{"formula": "Mg₂HfO₄", "sg": "Fd3̄m", "xc": "DD-PBE0", "theoretical band gap [eV]": 7.1}
{"formula": "Ag₄CaSb₂", "sg": "R3̄m", "xc": "GGA-PBEsol", "elastic constant C33 [GPa]": 81.54, "elastic constant C44 [GPa]": 13.69, "Poisson's ratio (Hill average)": 0.382, "longitudinal speed of sound in a polycrystal [km/s]": 3.311, "transverse speed of sound in a polycrystal [km/s]": 1.446, "elastic Debye temperature [K]": 175.4}
{"formula": "Ga₂BiSb", "sg": "P4̄m2", "xc": "PET-MAD-S 1.6 (machine-learned potential)", "highest zone-centre vibration of the computed cell [cm⁻¹]": 205.3, "energy of mixing from GaSb and GaBi in the F-43m structure [meV/atom]": 9.327}
{"formula": "In4N2PAs", "sg": "Pmm2", "xc": "r²SCAN", "energy of formation [eV/atom]": 0.0}